Computed values

According to r2SCAN+rVV10, YCo2Ge2 (I4/mmm, #139) has a density of states within about 0.2 eV of the Fermi energy of 0.502 states/eV per atom.
According to MS0, Zr4N5 (I4/m, #87) (+0.8% biaxial strain in the (001) plane) has a density of states within about 0.2 eV of the Fermi energy of 0.198 states/eV per atom.